{"formula": "W(NtBu)2(NMe2)2 adsorbed on fluorinated wurtzite ZnO(10-10), with 11.9 F per nm²", "case": "molecularly adsorbed at 0.50 per nm²", "xc": "r²SCAN+rVV10", "remark": "the surface is metastable, as it has a lower form; a bond of the surface opens", "shortest W(adsorbate)-F(surface) bond length [Å]": 2.25, "shortest N(adsorbate)-Zn(surface) bond length [Å]": 1.93, "largest Δr(W–N) upon adsorption [Å]": 0.125, "largest Δr(C–N) upon adsorption [Å]": 0.044}